First-principles data

Task: estimate the PW91+U result for SrFe₂ZrO₆ in P4/mmm (pressure: 12 GPa).
Answer: net magnetic moment μ 0.77 Bohr magnetons per atom

Q: What does PW91 give for rubidium nickel chloride in P6₃/mmc?
A: The net magnetic moment μ is 0.40 Bohr magnetons per atom.

Q: What does DFT (LDA) give for manganese disulfide in Pa-3 (fixed MnSe₂ cell)?
A: The net magnetic moment μ is 0.39 Bohr magnetons per atom.

Q: What does vdW-DF give for WFeCo₂P₂ in Pmc2₁?
A: The net magnetic moment μ is 0.45 Bohr magnetons per atom.

Task: estimate the DFT-PBE result for MnPO4 in Cmcm (-1% biaxial strain in the (001) plane).
Answer: net magnetic moment μ 0.67 Bohr magnetons per atom

Q: What does DFT-PBE give for iron platinum in P-6m2?
A: The net magnetic moment μ is 1.57 Bohr magnetons per atom.
As measured, FePt (L1_0, P4/mmm) has a saturation moment per atom of 1.7 μB (approximate value, magnetometry).

Task: estimate the DFT-PBEsol result for PbFe₂SnO₆ in R3 (-1.6% [0001] uniaxial strain).
Answer: net magnetic moment μ 0.00 Bohr magnetons per atom

Task: estimate the revPBE result for MnIn2TiO6 in P-6m2 (-3% uniaxial strain along [11-20], other dimensions held).
Answer: net magnetic moment μ 0.37 Bohr magnetons per atom